Within PBEsol, cubic CsGeI3 (remark: doubtful: the gap is so narrow that the bands may be inverted) is found to have a hole effective mass mh* harmonically averaged over directions of 0.028 m0.